| Compound | Symmetry | Case | Theory | Remark | Result |
|---|---|---|---|---|---|
| AuNbS2 | P-6m2 | (10-11) surface | DFT-PBE | - | γ_surf 0.9 J/m² |
| tetragonal PtPb2 | I4/mcm | compare: mixture | BEEF-vdW against the same mixture | relaxed again to a volume 9% larger than its try's | BEEF-vdW energy relative to the mixture of competing phases 15 meV per atom |